Calculated properties

clean (0001) surface of cobalt, surface Co atom (bonded to 9 Co, and to W of the adsorbate; 0.1 Å below the adsorbate-free surface's top heavy atom) beside the adsorbed product of the step WCl5 → WCl4* + Cl*, coverage 1.19 per nm² by r²SCAN ΔSCF on r²SCAN+rVV10 geometries (remark: its lab check passed, but had no case like this; the program warned about the relaxation's electronic state; the product may have lower forms; about the mean of a spin-split line) → Co 2p3/2 chemical shift referenced to the substrate's own Co 2p3/2 line 0.26 eV, Co 2p3/2 initial-state shift vs. the substrate line 0.15 eV, final-state contribution to the Co 2p3/2 core-level shift relative to the substrate peak 0.11 eV
bare m-HfO2(-111) surface, Co atom (bonded to 7 C, and to Hf of the surface) of intact adsorbed CoCp(CO)2, coverage 0.76 per nm² by PBEsol ΔSCF on r²SCAN+rVV10 geometries (remark: not checked against measurements; less sure for a transition metal in a compound) → core-level Co 2p3/2 binding-energy shift relative to Co bonded to 7 C in gaseous CoCp(CO)2 -1.19 eV
clean (110) surface of molybdenum, Co atom (bonded to H and 4 C, and to 3 Mo of the surface) of intact adsorbed dicobalt hexacarbonyl tert-butylacetylene, coverage 0.65 per nm² by r²SCAN ΔSCF on r²SCAN+rVV10 geometries (remark: not checked against measurements; partly dissociated, with a bond stretched by over 18%; less sure for a transition metal in a compound) → core-level Co 2p3/2 binding-energy shift (relative to Co bonded to 5 C and Co in gaseous CCTBA, after adding the adsorbate-free surface's work function) -2.96 eV, initial-state part of the Co 2p3/2 shift (relative to Co bonded to 5 C and Co in gaseous CCTBA, after adding the adsorbate-free surface's work function) -0.59 eV, final-state (screening) part of the Co 2p3/2 shift (relative to Co bonded to 5 C and Co in gaseous CCTBA, after adding the adsorbate-free surface's work function) -2.37 eV
clean AlN(10-10), Co atom (in C12H10Co2O6; bonded to 5 C, and to Al of the surface) of reacted dicobalt hexacarbonyl tert-butylacetylene (rearranged), coverage 0.59 per nm² by HSE06 ΔSCF on r²SCAN+rVV10 geometries (remark: not checked against measurements; other products may be lower; less sure, as electrons probably drifted into a level that the hole pulls down; less sure for a transition metal in a compound) → core-level Co 2p3/2 binding-energy shift (relative to Co bonded to 5 C and Co in gaseous CCTBA) -0.82 eV